Simulation summary

| Compound | Theory | Remark | Minimum energy thermochemically required for the reaction at 0 K [eV] |
|---|---|---|---|
| gas-phase ion-pair dissociation e⁻ + CF2I → CFI⁺ + F⁻ + e⁻ | PBE0-D3(BJ)//ωB97X-D3(BJ) | not checked against measurements | 10.24 |
| process SiOFBr(g) + e⁻ → SiFBr(g) + O⁺(g) + 2e⁻ | ωB97M-V//ωB97X-D3(BJ) | not checked against measurements | 19.06 |